Computed values

reaction step from Al(CH3)3F* and MoF4* to Al(CH3)2F* and Mo(CH3)F4* on the Mo(110) facet
functional: harmonic transition-state theory on rev-vdW-DF2
remark: this method missed its lab check on barriers; a pose with a barely broken bond is lower
lg(k_rev/s⁻¹) at 300 °C, site-normalised, unit coverages: 1.4

reaction Cu(CH3N(CH3)CH2CH(CH2)O)(dmap)* → Cu(dmap)* + CH3N(CH3)CH2CH(CH2)O* on Al-terminated θ-CuAl2(001), dmap: 1-dimethylamino-2-propoxide
functional: harmonic transition-state theory on rev-vdW-DF2
remark: this method missed its lab check on barriers; the surface itself rearranges; the barrier may be too low, as DFT didn't follow the whole path
lg(k_rev/s⁻¹) at 300 °C, site-normalised, unit coverages: -0.4

Ir(C2H5)Cl2* fragmentation step giving IrCl2* + C2H5* on an Ir(111) slab
functional: harmonic transition-state theory on optB88-vdW//rev-vdW-DF2
remark: the same calculation in rev-vdW-DF2 missed its lab check on barriers; a bond is so stretched that an adsorbate may be little more than its pieces; only an estimate, as no saddle converged
lg(k_rev/s⁻¹) at 300 °C, site-normalised, unit coverages: 6.3

reaction SiClN(CH3)2* → N(CH3)2* + SiCl* on Si/Ti-terminated C54-TiSi2(131) (axes a < b < c)
functional: harmonic transition-state theory on optB88-vdW//rev-vdW-DF2
remark: the same calculation in rev-vdW-DF2 missed its lab check on barriers; only an estimate, as no saddle converged; a reactant or product has no intact minimum
lg(k_rev/s⁻¹) at 300 °C, site-normalised, unit coverages: 10.0